DFT results

At the r2SCAN+D3(BJ) level, substitutional Bi on the Sn site (site 2 of 3) in HfSn3S5Se3 in #6 (site fraction 1/9) (remark: doubtful) shows a M_tot per cell of 0.500 μB and a maximum site-projected spin moment of 0.057 μB.
According to rVV10, Na substituting for Hf in HfS3 in P21/m (1 in 8) has a M_tot per cell of 0.932 μB and a maximum site-projected spin moment of 0.130 μB.